Calculated properties

Calculations on Li incorporated on the Zn sublattice paired with a Se vacancy defect in cubic zinc selenide (charge -1, atom: Li with 3 Se at 2.47 Å, part of the defect) with PBEsol ΔSCF on r2SCAN geometries (remark: such values missed their lab check, which had only other elements) yield a Li 1s binding energy minus that of lithium substituting for zinc in charge state -1 of 0.86 eV.
With r2SCAN ΔSCF, we obtain for Ge incorporated on the Si sublattice paired with a Li interstitial defect in α-quartz silica (charge -1, atom: Li with 4 O at 1.74 to 2.18 Å, part of the defect) (remark: such values missed their lab check, which had only other elements) a ΔE$_{B}$(Li 1s) relative to Li_i (q = +1) of -4.13 eV, an initial-state Li 1s binding-energy shift with respect to the Li interstitial with charge +1 of -4.07 eV and a Li 1s XPS shift due to final-state effects (referenced to interstitial lithium in the +1 charge state) of -0.06 eV.
Calculations on Si incorporated on the Hf sublattice paired with a Li interstitial defect in monoclinic hafnia (charge -1, atom: Li with 5 O at 1.95 to 2.23 Å, 1 Si at 2.21 Å and 4 Hf at 2.65 to 2.81 Å, part of the defect) with r2SCAN ΔSCF (remark: such values missed their lab check, which had only other elements) yield a Li 1s binding energy minus that of lithium substituting for hafnium in charge state -3 of -0.71 eV, an initial-state component of the Li 1s XPS chemical shift, referenced to lithium substituting for hafnium in the -3 charge state of 0.28 eV and a Li 1s XPS shift due to final-state effects (referenced to lithium substituting for hafnium in the -3 charge state) of -0.99 eV.
With HSE06 ΔSCF on r2SCAN geometries, we obtain for Li incorporated on the Mg sublattice paired with a H interstitial defect in B1 magnesium oxide (charge 0, atom: Li with 1 H at 1.74 Å and 5 O at 1.85 to 2.31 Å, part of the defect) (remark: such values missed their lab check, which had only other elements) a Li 1s binding energy minus that of lithium substituting for magnesium in charge state -1 of 0.54 eV.
Calculations on Cu incorporated on the Ga sublattice paired with a Li interstitial defect in zinc-blende gallium arsenide (F-43m) (charge -1, atom: Li with 1 Cu at 2.38 Å, 3 Ga at 2.64 Å and 6 As at 2.69 to 2.91 Å, part of the defect) with HSE06 ΔSCF on r2SCAN geometries (remark: such values missed their lab check, which had only other elements; one k-point can split like atoms by about 0.3 eV) yield a Li 1s binding energy minus that of lithium substituting for gallium in charge state -2 of 2.48 eV.